r2SCAN run on ZrTi2Ni9 [R3m, rhombohedral] finished: interband contribution to ε2 at 3 eV = 20, interband contribution to ε2 at 5 eV = 8.2
r2SCAN run on Zr3Cu2 [I4/mmm, tetragonal] finished: interband contribution to ε2 at 0.5 eV = 85, interband contribution to ε2 at 0.75 eV = 59, interband contribution to ε2 at 1 eV = 30, interband contribution to ε2 at 1.25 eV = 20, interband contribution to ε2 at 1.5 eV = 23, interband contribution to ε2 at 2 eV = 24
r2SCAN run on Y4Mg3Co [P4/mmm] finished: interband contribution to ε2 at 0.5 eV = 54, interband contribution to ε2 at 0.75 eV = 39, interband contribution to ε2 at 1 eV = 29, interband contribution to ε2 at 1.25 eV = 21, interband contribution to ε2 at 1.5 eV = 19, interband contribution to ε2 at 2 eV = 13
r2SCAN run on Au8In [I4/mmm, tetragonal] finished: interband contribution to ε2 at 0.5 eV = 69, interband contribution to ε2 at 0.75 eV = 21, interband contribution to ε2 at 1 eV = 8.6, interband contribution to ε2 at 1.25 eV = 5.1, interband contribution to ε2 at 1.5 eV = 3.6, interband contribution to ε2 at 2 eV = 2.9
r2SCAN run on Y3Mg3Pd2Cu [P-62m, hexagonal] finished: interband contribution to ε2 at 0.5 eV = 89, interband contribution to ε2 at 0.75 eV = 69, interband contribution to ε2 at 1 eV = 37, interband contribution to ε2 at 1.25 eV = 20, interband contribution to ε2 at 1.5 eV = 17, interband contribution to ε2 at 2 eV = 15
r2SCAN run on Pd9Cu2Zn [P4/mmm, tetragonal] finished: interband contribution to ε2 at 3 eV = 9.2, interband contribution to ε2 at 5 eV = 5.8
r2SCAN run on Ca2MgIn6 [P-3m1, trigonal] finished: interband contribution to ε2 at 0.5 eV = 129, interband contribution to ε2 at 0.75 eV = 69, interband contribution to ε2 at 1 eV = 44, interband contribution to ε2 at 1.25 eV = 33, interband contribution to ε2 at 1.5 eV = 24, interband contribution to ε2 at 2 eV = 24
r2SCAN run on Ca2Cu3Zn [Fmmm] finished: interband contribution to ε2 at 0.5 eV = 33, interband contribution to ε2 at 0.75 eV = 10, interband contribution to ε2 at 1 eV = 5.7, interband contribution to ε2 at 1.25 eV = 21, interband contribution to ε2 at 1.5 eV = 16, interband contribution to ε2 at 2 eV = 7.0
r2SCAN run on InGa2Al [Pmmm, orthorhombic] finished: interband contribution to ε2 at 3 eV = 6.1, interband contribution to ε2 at 5 eV = 1.5
r2SCAN run on murchisite (Cr5S6) [P-31c, trigonal] finished: interband contribution to ε2 at 0.5 eV = 32, interband contribution to ε2 at 0.75 eV = 18, interband contribution to ε2 at 1 eV = 11, interband contribution to ε2 at 1.25 eV = 6.9, interband contribution to ε2 at 1.5 eV = 5.8, interband contribution to ε2 at 2 eV = 7.4
r2SCAN run on Y6Mg23S [Fm-3m, cubic] finished: interband contribution to ε2 at 3 eV = 7.6, interband contribution to ε2 at 5 eV = 2.8
r2SCAN run on La2Pd3PtAs4 [P-4m2, tetragonal] finished: interband contribution to ε2 at 0.5 eV = 69, interband contribution to ε2 at 0.75 eV = 48, interband contribution to ε2 at 1 eV = 33, interband contribution to ε2 at 1.25 eV = 18, interband contribution to ε2 at 1.5 eV = 15, interband contribution to ε2 at 2 eV = 13
r2SCAN run on Y2PdCu2 [C2/m, monoclinic] finished: interband contribution to ε2 at 3 eV = 9.9, interband contribution to ε2 at 5 eV = 5.3
r2SCAN run on CaLaRhPt [Amm2, orthorhombic] finished: interband contribution to ε2 at 3 eV = 13, interband contribution to ε2 at 5 eV = 6.7
r2SCAN run on CuAu2Zn [P4/mmm] finished: interband contribution to ε2 at 0.5 eV = 83, interband contribution to ε2 at 0.75 eV = 25, interband contribution to ε2 at 1 eV = 12, interband contribution to ε2 at 1.25 eV = 6.3, interband contribution to ε2 at 1.5 eV = 4.6, interband contribution to ε2 at 2 eV = 4.1
r2SCAN run on Rh4Zn3Ga [P4/mmm, tetragonal] finished: interband contribution to ε2 at 0.5 eV = 20, interband contribution to ε2 at 0.75 eV = 14, interband contribution to ε2 at 1 eV = 13, interband contribution to ε2 at 1.25 eV = 11, interband contribution to ε2 at 1.5 eV = 10, interband contribution to ε2 at 2 eV = 13